Mo(110) with half a monolayer of O adsorbed at three-fold hollows in a (2×1) pattern, surface Mo atom (bonded to 2 O and 10 Mo, and to Ru of the adsorbate; 1.2 Å below the adsorbate-free surface's top heavy atom) beside reacted (benzene)(1,3-cyclohexadiene)ruthenium (split into C6H8Ru (on Mo and O) and C6H6 (with no bond to the surface)), coverage 0.89 per nm²
functional: r2SCAN ΔSCF on r2SCAN+rVV10 geometries
remark: its lab check passed, but had no case like this; other products may be lower
Mo 3d5/2 XPS peak position on a Fermi-referenced binding-energy scale calibrated with one measured line: 228.23 eV
Mo 3d5/2 core-level shift with respect to the substrate line: 0.34 eV
initial-state part of BE(Mo 3d5/2) − BE(substrate Mo 3d5/2): 0.31 eV
Mo 3d5/2 final-state shift vs. the substrate line: 0.03 eV

NH2/NH-terminated β-Si3N4(0001) with 6.0 NH2 nm⁻² and 6.0 NH nm⁻², Mo atom (in F4H3MoN2; bonded to 4 F and N, and to N of the surface) of the adsorbed product of the step N-MoF5* + N2H4 → N-MoF4(NHNH2)* + HF (earlier: MoF6 binds at N-H and loses F as HF), coverage 0.67 per nm²
functional: HSE06 ΔSCF on r2SCAN+rVV10 geometries
remark: its lab check passed, but had no case like this; its calibration, in a metal, may not carry over; the product may have lower forms; less sure, as electrons probably drifted into a level that the hole pulls down; functionals disagree widely; less sure for a transition metal in a compound
Mo 3d5/2 binding energy (referenced to the vacuum level of the adsorbate-free surface, calibrated to one measured line): 235.97 eV